## Si-O bond breaking by H2O in the water-solvated SiF3-OSiH3 cluster model of SiO2, in water alone, 1 additional explicit solvent water, associative mechanism
ωB97M-V/SMD//B3LYP-D4 results
remark: this method missed its lab check
Gibbs free energy barrier at 25 °C (largest rise from the reactants or any preceding minimum): 53.3 kJ mol⁻¹
log10 of the pseudo-first-order Eyring rate constant per bond in s⁻¹ at 25 °C in pure water: 3.5

## H2O2/HCl oxidation of the Ge-Ge bond in Ge(GeH3)2(OH)-GeH3, a cluster model of germanium, in water, microsolvated by 3 additional waters, 1 M etchant with its components preassociated, oxidation in a single step
PBE0-D3(BJ)/SMD//B3LYP-D4 results
remark: this method missed its lab check; another saddle is lower in this method; ωB97M-V's barriers for Ge and SiGe are far above those from measured etch rates
Gibbs free energy barrier at 25 °C (largest rise from the reactants or any preceding minimum): 128.8 kJ mol⁻¹
lg(k/s⁻¹) per bond from Eyring theory at 25 °C and c(preassociated etchant) = 1 mol/L: -9.8

## the aqueous cleavage of the Ge-O bond of Ge(OH)F2-OSiH3 (a cluster model of SiGe's oxide) by HCl, 3 further explicit waters, etchant at 1 mol/L, its parts already together, an alternative to the lowest path found, associative path
ωB97M-V/C-PCM//B3LYP-D4 results
remark: this method missed its lab check
Gibbs free energy barrier at 25 °C (largest rise from the reactants or any preceding minimum): 48.8 kJ mol⁻¹

## the aqueous cleavage of the Si-Si bond of Si(OH)3-SiF3 (a cluster model of silicon) by F⁻, 3 further explicit waters, etchant at 1 mol/L, associative path
PBE0-D3(BJ)/SMD//B3LYP-D4 results
remark: this method missed its lab check
Gibbs free energy barrier at 25 °C (largest rise from the reactants or any preceding minimum): 29.4 kJ mol⁻¹
log10 of the pseudo-first-order Eyring rate constant per bond in s⁻¹ at 25 °C and 1 mol/L etchant: 7.6

## the aqueous cleavage of the Si-Ge bond of SiH(GeH3)(OH)-GeH3 (a cluster model of SiGe) by water (helped by H3PO4), 3 further explicit waters, etchant at 1 mol/L, direct path with no adduct
ωB97M-V/SMD//B3LYP-D4 results
remark: this method missed its lab check; ωB97M-V's barriers for Ge and SiGe are far above those from measured etch rates
Gibbs free energy barrier at 25 °C (largest rise from the reactants or any preceding minimum): 97.2 kJ mol⁻¹
log10 of the pseudo-first-order Eyring rate constant per bond in s⁻¹ at 25 °C and 1 mol/L etchant: -4.2
log k2 (Eyring, per bond, k2 in M⁻¹ s⁻¹, 25 °C, infinite dilution): -4.2

## Si(NH2)2(OH)-NHSiH3 + H3PO4 reaction in water (Si–N bond breaking, silicon nitride cluster model), 6 additional explicit water molecules, 1 M etchant, associative pathway, not the lowest path found
ωB97M-V/SMD//B3LYP-D4 results
remark: this method missed its lab check; rough, as a constrained structure stands in for a saddle; ωB97M-V's Si-N barriers are far below those from measured etch rates
Gibbs free energy barrier at 25 °C (largest rise from the reactants or any preceding minimum): 65.3 kJ mol⁻¹

## HCl-assisted oxidation of Si(OSiH3)(SiH3)2-H at its Si-H bond by H2O2 in aqueous solution (Si native oxide cluster model), 1 mol dm⁻³ preassociated etchant, 3 further water molecules treated explicitly, oxidation in more than one elementary step
ωB97M-V/C-PCM//B3LYP-D4 results
remark: this method missed its lab check
Gibbs free energy barrier at 25 °C (largest rise from the reactants or any preceding minimum): 121.4 kJ mol⁻¹
lg(k/s⁻¹) per bond from Eyring theory at 25 °C and c(preassociated etchant) = 1 mol/L: -8.5

## aqueous hydrolytic cleavage of the Si-O bond of Si(OSiH3)2F-OSiH3 (SiO2 cluster model) with acetic acid assistance, extra explicit waters: 3, etchant: 1 M, mechanism: associative
PBE0-D3(BJ)/SMD//B3LYP-D4 results
remark: this method missed its lab check
Gibbs free energy barrier at 25 °C (largest rise from the reactants or any preceding minimum): 61.8 kJ mol⁻¹
log10 of the pseudo-first-order Eyring rate constant per bond in s⁻¹ at 25 °C and 1 mol/L etchant: 2.0

## aqueous cleavage of the Si-O bond of Si-OH at a corner of the cage Si4O6, whose other corners bear H (a cluster model of SiO2) by OH⁻, extra explicit waters: 3, etchant: 1 M, mechanism: associative
LC-ωPBE-D3(BJ)/SMD//B3LYP-D4 results
remark: this method missed its lab check
Gibbs free energy barrier at 25 °C (largest rise from the reactants or any preceding minimum): 62.6 kJ mol⁻¹
log10 of the pseudo-first-order Eyring rate constant per bond in s⁻¹ at 25 °C and 1 mol/L etchant: 1.8

## cleavage of the Si–Si bond in the Si cluster model SiH2(SiH3)-SiH3 by aqueous F⁻, no further explicit waters, etchant at 1 mol/L, associative path
r2SCAN-D4/SMD//B3LYP-D4 results
remark: this method missed its lab check; rough, as its top isn't a saddle; with so few waters the barrier may be far off
Gibbs free energy barrier at 25 °C (largest rise from the reactants or any preceding minimum): 60.1 kJ mol⁻¹
log10 of the pseudo-first-order Eyring rate constant per bond in s⁻¹ at 25 °C and 1 mol/L etchant: 2.3

## Si-N bond breaking by H2O in the water-solvated Si(NH2)3-N(CH3)SiH3 cluster model of SiCN, neat H₂O, associative path, 3 added explicit H₂O
r2SCAN-D4/SMD//B3LYP-D4 results
remark: this method missed its lab check; ωB97M-V's Si-N barriers are far below those from measured etch rates
Gibbs free energy barrier at 25 °C (largest rise from the reactants or any preceding minimum): 78.6 kJ mol⁻¹
log10 of the pseudo-first-order Eyring rate constant per bond in s⁻¹ at 25 °C in pure water: -1.0

## aqueous cleavage of the Si-O bond of Si(CH=CH2)(CH3)2-OSiH3 (a cluster model of a silylated oxide or low-k film) by water, neat H₂O, direct path not via an adduct, 3 added explicit H₂O
r2SCAN-D4/SMD//B3LYP-D4 results
remark: this method missed its lab check
Gibbs free energy barrier at 25 °C (largest rise from the reactants or any preceding minimum): 124.2 kJ mol⁻¹
log10 of the pseudo-first-order Eyring rate constant per bond in s⁻¹ at 25 °C in pure water: -9.0

## aqueous cleavage of the Si-O bond of Si(OH)3-OAs(OH)2 (a cluster model of arsenic-doped oxide) by HO2⁻ (keeping its O-O bond), extra explicit waters: 3, etchant: 1 M, mechanism: associative
ωB97M-V/C-PCM//B3LYP-D4 results
remark: this method missed its lab check
Gibbs free energy barrier at 25 °C (largest rise from the reactants or any preceding minimum): 40.6 kJ mol⁻¹
log10 of the pseudo-first-order Eyring rate constant per bond in s⁻¹ at 25 °C and 1 mol/L etchant: 5.7

## aqueous cleavage of the Si-Si bond of SiH3-SiH3 (a cluster model of silicon) by water, neat H₂O, associative path, 4 added explicit H₂O
LC-ωPBE-D3(BJ)/SMD//B3LYP-D4 results
remark: this method missed its lab check
Gibbs free energy barrier at 25 °C (largest rise from the reactants or any preceding minimum): 137.6 kJ mol⁻¹
log10 of the pseudo-first-order Eyring rate constant per bond in s⁻¹ at 25 °C in pure water: -11.3

## In-O bond breaking by H2O in the water-solvated InF2(H2O)-OIn(OH)2(H2O) cluster model of In2O3, hydrolysis in pure water, 3 additional explicit water molecules
ωB97M-V/C-PCM//B3LYP-D4 results
remark: this method missed its lab check; the metal has fewer neighbors than in many solids, so may react far more easily than its film; the metal may hold too few waters; ωB97M-V's barriers on metals are below measured ones; forms with a further bridge, which can be much lower, were left out
Gibbs free energy barrier at 25 °C (largest rise from the reactants or any preceding minimum): 47.3 kJ mol⁻¹
log10 of the pseudo-first-order Eyring rate constant per bond in s⁻¹ at 25 °C in pure water: 4.5

## the aqueous cleavage of the Si-Sb bond of SiF3-SbH2 (a cluster model of antimony-doped silicon) by HF2⁻, 3 further explicit waters, etchant at 1 mol/L, associative path
PBE0-D3(BJ)/SMD//B3LYP-D4 results
remark: this method missed its lab check
Gibbs free energy barrier at 25 °C (largest rise from the reactants or any preceding minimum): 34.3 kJ mol⁻¹
log10 of the pseudo-first-order Eyring rate constant per bond in s⁻¹ at 25 °C and 1 mol/L etchant: 6.8

## the aqueous oxidation of the Si-H bond of SiH(SiH3)(OH)-H (a cluster model of silicon) by HO2⁻, 3 further explicit waters, etchant at 1 mol/L, multistep oxidation
ωB97M-V/C-PCM//B3LYP-D4 results
remark: this method missed its lab check; probably too high, as this functional overestimates saddles with a long O-O bond
Gibbs free energy barrier at 25 °C (largest rise from the reactants or any preceding minimum): 59.8 kJ mol⁻¹
log10 of the pseudo-first-order Eyring rate constant per bond in s⁻¹ at 25 °C and 1 mol/L etchant: 2.3

## the aqueous cleavage of the Si-O bond of Si(OSiH3)2(O⁻)-OSiH3 (a cluster model of SiO2 in an alkali) by HF2⁻, 3 further explicit waters, etchant at 1 mol/L, associative path
r2SCAN-D4/SMD//B3LYP-D4 results
remark: this method missed its lab check; continuum solvation is poor at so high a charge
Gibbs free energy barrier at 25 °C (largest rise from the reactants or any preceding minimum): 45.8 kJ mol⁻¹
log10 of the pseudo-first-order Eyring rate constant per bond in s⁻¹ at 25 °C and 1 mol/L etchant: 4.8

## the aqueous cleavage of the Si-O bond of Si(OH)F2-OSiH3 (a cluster model of SiO2) by acid hydrolysis with H3O⁺, 2 further explicit waters, etchant at 1 mol/L, associative path
r2SCAN-D4/SMD//B3LYP-D4 results
remark: this method missed its lab check; probably too high, as the hydronium must stay beside the bond
Gibbs free energy barrier at 25 °C (largest rise from the reactants or any preceding minimum): 70.1 kJ mol⁻¹
log10 of the pseudo-first-order Eyring rate constant per bond in s⁻¹ at 25 °C and 1 mol/L etchant: 0.5

## Hf–O bond cleavage in HfF3-OHf(OH)3 (a cluster model of HfO2) by H3PO4 in aqueous solution, 3 additional explicit water molecules, 1 M etchant, alternative to the lowest pathway found, incoming group binds to the metal first
LC-ωPBE-D3(BJ)/SMD//B3LYP-D4 results
remark: this method missed its lab check; the metal has fewer neighbors than in many solids, so may react far more easily than its film; the metal may hold too few waters; ωB97M-V's barriers on metals are below measured ones; forms with a further bridge, which can be much lower, were left out
Gibbs free energy barrier at 25 °C (largest rise from the reactants or any preceding minimum): 54.5 kJ mol⁻¹

## Ge-O bond-breaking reaction in aqueous etching of Ge silicate by the F⁻ ion (cluster model GeF3-OSi(OH)3), 3 additional explicit water molecules, 1 M etchant, associative pathway, not the lowest path found
LC-ωPBE-D3(BJ)/SMD//B3LYP-D4 results
remark: this method missed its lab check; rough, as a constrained structure stands in for a saddle
Gibbs free energy barrier at 25 °C (largest rise from the reactants or any preceding minimum): 38.3 kJ mol⁻¹

## water-only wet etch step on an oxidized Ti nitride surface (cluster TiF3-NH2, Ti-N bond hydrolyzed), hydrolysis in pure water, 3 additional explicit water molecules
PBE0-D3(BJ)/SMD//B3LYP-D4 results
remark: this method missed its lab check; the metal has fewer neighbors than in many solids, so may react far more easily than its film; the metal may hold too few waters; ωB97M-V's barriers on metals are below measured ones
Gibbs free energy barrier at 25 °C (largest rise from the reactants or any preceding minimum): 45.8 kJ mol⁻¹
log10 of the pseudo-first-order Eyring rate constant per bond in s⁻¹ at 25 °C in pure water: 4.8

## HCl-induced Hf–N bond rupture in the oxidized hafnium nitride surface model HfF3-NHHf(OH)3 under aqueous conditions, 3 additional explicit water molecules, 1 M preassociated etchant, incoming ligand binds to the metal first
ωB97M-V/SMD//B3LYP-D4 results
remark: this method missed its lab check; the metal has fewer neighbors than in many solids, so may react far more easily than its film; the metal may hold too few waters; ωB97M-V's barriers on metals are below measured ones; forms with a further bridge, which can be much lower, were left out
Gibbs free energy barrier at 25 °C (largest rise from the reactants or any preceding minimum): 66.5 kJ mol⁻¹
lg(k/s⁻¹) per bond from Eyring theory at 25 °C and c(preassociated etchant) = 1 mol/L: 1.1

## aqueous cleavage of the Si-O bond of Si(CH3)3-OH (a cluster model of a low-k organosilicate) by OH⁻, extra explicit waters: 3, etchant: 1 M, mechanism: associative
PBE0-D3(BJ)/SMD//B3LYP-D4 results
remark: this method missed its lab check
Gibbs free energy barrier at 25 °C (largest rise from the reactants or any preceding minimum): 82.4 kJ mol⁻¹
log10 of the pseudo-first-order Eyring rate constant per bond in s⁻¹ at 25 °C and 1 mol/L etchant: -1.6

## nucleophilic cleavage of the Si–O bond of SiF3–OGa(OH)2(H2O), a molecular model of gallium silicate, by the F⁻ ion in water, 3 additional explicit water molecules, 1 M etchant, associative pathway, not the lowest path found
LC-ωPBE-D3(BJ)/SMD//B3LYP-D4 results
remark: this method missed its lab check; the metal has fewer neighbors than in many solids, so may react far more easily than its film; the metal may hold too few waters; forms with a further bridge, which can be much lower, were left out
Gibbs free energy barrier at 25 °C (largest rise from the reactants or any preceding minimum): 38.9 kJ mol⁻¹

## SiH(GeH3)(OH)-H + HF2⁻ (aqueous Si-H cleavage, SiGe cluster model), extra explicit waters: 3, etchant: 1 M, mechanism: associative
PBE0-D3(BJ)/SMD//B3LYP-D4 results
remark: this method missed its lab check
Gibbs free energy barrier at 25 °C (largest rise from the reactants or any preceding minimum): 59.0 kJ mol⁻¹
log10 of the pseudo-first-order Eyring rate constant per bond in s⁻¹ at 25 °C and 1 mol/L etchant: 2.5

## aqueous Si-Ge scission with HF2⁻ as the etching species (SiH2(GeH3)-GeH3 cluster for SiGe), 4 additional explicit water molecules, 1 M etchant, associative pathway, not the lowest path found
r2SCAN-D4/SMD//B3LYP-D4 results
remark: this method missed its lab check; rough, as a constrained structure stands in for a saddle; ωB97M-V's barriers for Ge and SiGe are far above those from measured etch rates
Gibbs free energy barrier at 25 °C (largest rise from the reactants or any preceding minimum): 86.2 kJ mol⁻¹

## the aqueous oxidation of the Si-Ge bond of SiH(GeH3)(OH)-GeH3 (a cluster model of SiGe) by ClO⁻, 3 further explicit waters, etchant at 1 mol/L, an alternative to the lowest path found, multistep oxidation
ωB97M-V/C-PCM//B3LYP-D4 results
remark: this method missed its lab check; only the oxidant's O transfer was searched, and its Cl transfer may be much faster; ωB97M-V's barriers for Ge and SiGe are far above those from measured etch rates
Gibbs free energy barrier at 25 °C (largest rise from the reactants or any preceding minimum): 35.1 kJ mol⁻¹

## aqueous H2O2/F⁻ oxidation of the edge SiHF-Si bond on an H-terminated Si10 cage representing Si(100), 1 mol dm⁻³ preassociated etchant, 3 further water molecules treated explicitly, oxidation in more than one elementary step
PBE0-D3(BJ)/SMD//B3LYP-D4 results
remark: this method missed its lab check; B3LYP-D4 and ωB97M-V disagree, so the saddle may be misplaced
Gibbs free energy of activation ΔG‡ at 25 °C for the greatest climb from the reactants or any previously reached minimum (whether or not on the path): 58.0 kJ mol⁻¹
lg(k/s⁻¹) per bond from Eyring theory at 25 °C and c(preassociated etchant) = 1 mol/L: 2.6

## the aqueous cleavage of the Si-N bond of Si(CH3)(NH2)2-NHSiH3 (a cluster model of SiCN) by two HF, 3 further explicit waters, etchant at 1 mol/L, its parts already together, associative path
LC-ωPBE-D3(BJ)/SMD//B3LYP-D4 results
remark: this method missed its lab check; probably overstates the barrier, as another protonated group would leave first; ωB97M-V's Si-N barriers are far below those from measured etch rates
Gibbs free energy barrier at 25 °C (largest rise from the reactants or any preceding minimum): 47.1 kJ mol⁻¹
lg(k/s⁻¹) per bond from Eyring theory at 25 °C and c(preassociated etchant) = 1 mol/L: 4.5

## B–O bond scission by H3PO4(aq) in the B(OH)2-OSi(OH)3 cluster model of borosilicate glass, extra explicit waters: 4, etchant: 1 M, mechanism: associative
PBE0-D3(BJ)/SMD//B3LYP-D4 results
remark: this method missed its lab check
Gibbs free energy barrier at 25 °C (largest rise from the reactants or any preceding minimum): 51.6 kJ mol⁻¹
log10 of the pseudo-first-order Eyring rate constant per bond in s⁻¹ at 25 °C and 1 mol/L etchant: 3.7